DFT results

- decomposition of adsorbed MoO₂(NH₃)Cl to adsorbed MoO₂Cl and NH₃ over the Mo/N-terminated (001) surface of β-Mo₂N: harmonic transition-state theory on rev-vdW-DF2 (remark: this method missed its lab check on barriers; DFT didn't follow the whole path) log10 of the forward rate constant in s⁻¹ at 200 °C 11.1, log10 of the forward rate constant in s⁻¹ at 300 °C 11.3, log10 of the forward rate constant in s⁻¹ at 400 °C 11.5
- AlCu₃ (space group Pmmn), copper interstitial (Cuᵢ), with the a axis shorter than b: PBEsol + dilute-defect thermodynamics (remark: not checked against measurements; a host atom left its site as it relaxed) effective energy of formation of the defect at low temperature, stoichiometric crystal 3.39 eV
- bare Ru(0001) surface, reaction [C2H2N3]H* + Hf(NMe2)4 → [C2H2N3]Hf(NMe2)3* + HNMe2 (Hf(NMe2)4 = tetrakis(dimethylamido)hafnium) at a full inhibitor layer of 1,2,4-triazole (bound by triazole → C2H3N3*; 3.8 per nm²), less one molecule per cell,, 1.57 nm² cell, gas at 10 Pa: transition-state theory on optB88-vdW//r²SCAN+rVV10 (remark: not checked against measurements; from a constrained structure, not a true saddle; the separated products may be too high; the top may be a constrained point on the way into the layer; with estimated vibrations) log10(r_net / s⁻¹) per site at 150 °C, competing reactions neglected 4.1, log10(r_net / s⁻¹) per site at 250 °C, competing reactions neglected 2.9, log10(r_net / s⁻¹) per site at 350 °C, competing reactions neglected 1.5
- low quartz (silicon dioxide), sulfur replacing oxygen (S_O), net spin 1 μB at charge +1 and 0 μB at charge 0: hybrid DFT (HSE06) configuration-coordinate difference ΔQ between the q = +1 and q = 0 equilibrium geometries 1.78 amu^½ Å, ΔR_max between charge states +1 and 0 0.12 Å
- stack of α-In2Se3-type Ga2Se3 (fourfold side up), α-In2Se3-type Ga2Se3 (fourfold side down) and α-In2Se3-type Ga2Se3 (fourfold side down) (bottom to top) in AcBbA BcCaB CaAbC stacking, sites lettered from the bottom, anions in capitals: r²SCAN+rVV10 (remark: not checked against measurements; rough, as the gap is nearly or fully closed) out-of-plane distance between the interfacial atomic planes of layers 1 and 2 from the bottom 3.306 Å, out-of-plane distance between the interfacial atomic planes of layers 2 and 3 from the bottom 3.234 Å
- AlAu (space group P2₁/m), Al_Au–V_Au defect complex, cell with β = 92°: DFT (PBEsol) (remark: the same calculation in r2SCAN missed its lab check on diffusion in compounds; a lower path may exist) migration energy along the b axis 0.74 eV, b-axis diffusion activation energy, E_f + Em, stoichiometric crystal at 300 °C 2.46 eV, b-direction migration barrier Em (reference: lowest metastable intermediate on the path) 0.65 eV
- gas-phase reaction TaF4(OH) → TaF4 + OH: a collision-limit estimate on r²SCAN-D4//PBE0-D3(BJ) (remark: not checked against measurements) maximum possible log10 k∞ at 200 °C, k∞ in s⁻¹ -35.1, maximum possible log10 k∞ at 300 °C, k∞ in s⁻¹ -25.8, maximum possible log10 k∞ at 400 °C, k∞ in s⁻¹ -19.4
- freestanding (112)-oriented tetragonal Hf₀.₅Zr₀.₅O₂ (P42/nmc) thin film with a thickness of 8 cation layers, indexed on a 3.6 × 3.6 × 5.2 Å cell, Hf and Zr in alternate planes, at -3% biaxial strain, bare: one-shot HSE06 on r²SCAN+rVV10 orbitals and geometries (remark: not checked against measurements; the film left that phase as it relaxed, and what it became depends on the search) slab excess energy over the equally strained bulk, divided by the combined area of both faces 1.371 J/m2, E_rel (ref. bulk m-phase, P21/c, at zero strain) 553.4 meV per cation
- 4H-silicon carbide (space group P6₃mc), defect pair of nitrogen in an interstitial position and nitrogen replacing carbon (Nᵢ–N_C), 4H polytype, charge +1, spin 1/2, on the quasi-cubic site of C, about Cs symmetry, nucleus: N with 4 Si at 1.85 to 1.92 Å, part of the defect, 3.78 Å from the atom with the most spin: hybrid DFT (HSE06) smallest-magnitude principal value of the ¹⁴N hyperfine tensor 6.46 MHz, ¹⁴N principal hyperfine coupling constant (middle by magnitude) 6.48 MHz, ¹⁴N HFC tensor principal value of greatest magnitude 8.37 MHz, core spin-polarisation contribution to the ¹⁴N Fermi contact term -0.42 MHz
- H-decorated O vacancy near the interface of amorphous Al₂O₃ on amorphous InGaZn₄O₇, 2.2 Å into the amorphous InGaZn4O7 from interface 1: DFT (r2SCAN) (remark: one site in one model; the passivant doesn't stay bonded at the defect; its depth differs with its charge; this method missed its lab check) d(O-H), q = +3 0.969 Å, harmonic O-H stretch wavenumber, charge state +3 3673 cm⁻¹, O-H stretch wavenumber with anharmonic correction, charge +3 3470 cm⁻¹, harmonic O-D stretch wavenumber at charge state +3 2674 cm⁻¹, O-D local vibrational mode (LVM) frequency with anharmonic correction, charge state +3 2566 cm⁻¹
- pristine Mo(110), ordered monolayer of the amine C18H39N (R-NH2 → RNH2*, R = octadecyl), 3.58 molecules per nm², 1 per cell: rev-vdW-DF2 gauche defect count of the molecular tails 0 per cell, average number of bonds formed with the substrate 1 per molecule, N–Mo adsorption bond length (N of the molecule, Mo of the surface) 2.32 Å
- unsupported 5-cation-layer ZrO₂ (1̄11) slab cleaved from the monoclinic P21/c phase, with 2 × (O replaced by NH) on each face per 44 Å² cell: one-shot HSE06 on r²SCAN+rVV10 orbitals and geometries (remark: not checked against measurements; sensitive to the arrangement of H) IP − IP_bare (each from the bulk valence band edge and averaged over both faces) -1.10 eV
- Rh (space group Fm-3m), interstitial B, in the lowest form on its migration path: RPBE (remark: the same calculation in PBEsol missed its lab check) elastic dipole P, with Pij = P δij (positive for expansion of the host) 13.4 eV
- gas-phase ion-pair formation e⁻ + Ge(OH)(Me-amd) → Ge(Me-amd)⁺ + OH⁻ + e⁻, Me-amd: N,N'-dimethylacetamidinato: PBE0-D3(BJ)//ωB97X-D3(BJ) (remark: not checked against measurements) Eth (thermochemical, 0 K) 8.15 eV
- wurtzite-type GaN with calcium substituted on 8.33% and silicon on 8.33% of the cation sites, (0001) film at -2% biaxial strain, one quasi-random Ga40Ca4Si4N48 cell: DFT (PBEsol) (remark: not checked against measurements) ε11^S (static, ⊥ c) 10.12, static dielectric constant parallel to c at constant strain, ε∥^S 11.55
- AlMe2Cl adsorbed on TiN(111), with a full layer of F in the places of the next N, coverage 1.08 per nm², intact: r²SCAN+rVV10 (remark: an idealized termination) adsorbate charge state from Bader charge analysis (net charge, electron gain negative) 0.06 e, adsorbate-induced work-function shift, Δφ 0.76 eV
- bixbyite In2O3 (space group Ia-3), interstitial H next to interstitial O, charge -1, atom: O with 1 H at 0.97 Å, 3 In at 2.19 to 2.20 Å and 3 O at 2.43 to 2.44 Å, part of the defect: r²SCAN ΔSCF (remark: such values missed their lab check) O 1s core-level shift relative to the perfect crystal 0.61 eV, initial-state O 1s binding-energy shift with respect to the pristine crystal -0.29 eV, core-hole screening component of the oxygen 1s XPS chemical shift vs. the defect-free crystal 0.90 eV
- reaction [Pb(H₂O)₆]²⁺ + C₃H₃N₂⁻ ⇌ [Pb(C₃H₄N₂)(OH)(H₂O)₂]⁺ + 3 H₂O in aqueous solution, ligand, in any protonation state: pyrazole: ωB97M-V/SMD//B3LYP-D4 with no outer waters (remark: this method missed its lab check; the method's mean absolute error on like measurements is 8.1 log units) log10 of the complex formation constant at 25 °C 15.2, standard Gibbs free energy change for the reaction at 25 °C -86.8 kJ/mol
- Mo-terminated A15 Mo3Al(001) / 4 atomic planes of hcp Ru(0001) / Mo-terminated A15 Mo3Al(001) junction, listed from the bottom up, matched at 4:15:4 surface cells, strained by up to 2.3%, each crystal's close-packed rows turned from the last one's by 14° then 14°: PBEsol + Landauer transport (remark: the same calculation in r2SCAN missed its lab check on sharp joins of pure metals; an idealized interface; a layer is distorted or partly rebuilt; a lower structure may exist) area-specific resistance 3.41 fΩ m², 1 − T̄ (T̄ = mean electron transmission probability) 65.1 %, Landauer conductance divided by cross-sectional area 0.1905 ×10¹⁵ S/m²
- (001)-oriented TiO₂/HfO₂ superlattice in the rutile structure, 2 and 1 cation planes in turn, stress-free, space group P21/c, the ideal rutile cell's axes a ≤ b: DFT (PBEsol) (remark: the same calculation in PBEsol on the r2SCAN+rVV10 structure missed its lab check; the rutile cell can't hold a distortion that may lower it; functionals give different space groups) high-frequency dielectric constant along a 6.27, b-axis optical permittivity 6.15, cc component of the high-frequency dielectric tensor ε∞ 7.19
- InGaZnO₄ (amorphous, low density, 5.53 g/cm³), In atom (bonded to 5 O; 3.96 Å from the defect) at an O vacancy holding two H (charge 0; as two H on metals; the missing O was bonded to 4 In; nearest metals In at 2.1 Å, In at 2.3 Å, In at 2.3 Å, In at 2.5 Å and Zn at 3.5 Å): DFT (r2SCAN) (remark: such values missed their lab check, which had only other elements; a learned potential made the glass; the structure isn't a minimum in HSE06) ¹¹⁵In quadrupolar coupling constant C_Q -158 MHz, quadrupole asymmetry parameter η 0.41
- amorphous HfO₂ with 6.7 OH/nm², bis(cyclopentadienyl)dimethylhafnium adsorbed on a full inhibitor layer of butanethiol (bound by BuSH + OH* → C4H9S* + H2O; 3.3 per nm²), less one molecule per cell,, 1.19 nm² cell: transition-state theory on HSE06-D3(BJ)//r²SCAN+rVV10 (remark: not checked against measurements; one patch of a glass that a learned potential made; with estimated vibrations) Arrhenius desorption activation energy of the intact molecule at 250 °C 0.80 eV, log10(k_des/s⁻¹) for molecular desorption at 150 °C 8.2, log10(k_des/s⁻¹) for molecular desorption at 250 °C 10.1, log10(k_des/s⁻¹) for molecular desorption at 350 °C 11.3
- nickel (space group Fm3̄m), substitutional Co (Ni site) at the 1/2⟨110⟩ dislocation of edge character, Burgers vector 1/2⟨110⟩, line along ⟨112⟩, glide plane (111), one defect per 8.7 Å of line: RPBE bulk value of the shortest Co bond length 2.51 Å, Löwdin charge of Co in the bulk 0.27 e, m_Hirshfeld(Co) in the bulk 1.79 Bohr magnetons
- gaseous WO2F, name: fluorodioxotungsten: ωB97M-V//ωB97X-D3(BJ) (remark: not checked against measurements) ionization energy without geometry relaxation 10.41 eV, IP_ad 9.87 eV, vertical EA 2.44 eV, electron affinity E(optimized neutral) − E(optimized anion) 2.60 eV, VDE of the anion 2.73 eV